PET-OMat-S+D3(BJ) (machine-learned potential) gives rhombohedral TiBaO3 a lowest optical phonon at the zone centre (negative if imaginary) of 168.2 cm⁻¹.

MACE-MPA-0+D3(BJ) (machine-learned potential) gives SnCdCe2O6 [R3] a lowest optical phonon at the zone centre (negative if imaginary) of 64.77 cm⁻¹.

MACE-MPA-0+D3(BJ) (machine-learned potential) gives Ti2LaNaO6 [P4/mmm] a lowest optical phonon at the zone centre (negative if imaginary) of 56.54 cm⁻¹.

SevenNet-0 (machine-learned potential) predicts that Al2Zn2O5 [P6_3/mmc] has a lowest optical phonon at the zone centre (negative if imaginary) of 40.32 cm⁻¹.

PW91 gives a nanosheet of C (εyy = +1%, other strain components zero, y in-plane and ⊥ shortest lattice vector) a lowest optical phonon at the zone centre (negative if imaginary) of 815.2 cm⁻¹.

Tersoff (force field) predicts that GeSi2 [I-4m2] (+0.5% biaxial strain in the (001) plane) has a lowest optical phonon at the zone centre (negative if imaginary) of 149.2 cm⁻¹.

SevenNet-0 (machine-learned potential) predicts that GaPbMn6C2 [P4/mmm] has a lowest optical phonon at the zone centre (negative if imaginary) of -38.59 cm⁻¹.

r²SCAN predicts that ZnCdTe2 [P3m1] has a lowest optical phonon at the zone centre (negative if imaginary) of 35.17 cm⁻¹.

PET-OMat-S (machine-learned potential) predicts that Fe2CoPd2Ni [Amm2] has a lowest optical phonon at the zone centre (negative if imaginary) of 116.9 cm⁻¹.

LDA predicts that HfGeO4 [Cmmm] has a lowest optical phonon at the zone centre (negative if imaginary) of 128.4 cm⁻¹, a mean electronic relative permittivity of 4.642 and a long-wavelength refractive index (mean over directions) of 2.155.

GFN1-xTB (tight binding) gives Mo6SbSe8 [R-3] a lowest optical phonon at the zone centre (negative if imaginary) of 66.24 cm⁻¹.

r²SCAN gives AlSb [R-3m] a lowest optical phonon at the zone centre (negative if imaginary) of 53.14 cm⁻¹.

MACE-MPA-0 (machine-learned potential) gives IrOTe [P3m1] a lowest optical phonon at the zone centre (negative if imaginary) of 115.0 cm⁻¹.

PBEsol predicts that wurtzite GaSb [P63mc] has a lowest optical phonon at the zone centre (negative if imaginary) of 34.52 cm⁻¹.

SevenNet-l3i5 (machine-learned potential) gives Al2NiLa [Cmmm] a lowest optical phonon at the zone centre (negative if imaginary) of 63.29 cm⁻¹.

r²SCAN predicts that Hf2SrPbO6 [P4mm] has a lowest optical phonon at the zone centre (negative if imaginary) of -78.08 cm⁻¹.